Calculated properties

trigonal Ga2AlP3 (gallium aluminum phosphide) in P3m1, trigonal, neutral Cu interstitial defect (Cu(i)), 24-atom cell, μi = μi(pure element)
functional: DFT-PBEsol
defect formation energy: 1.81 eV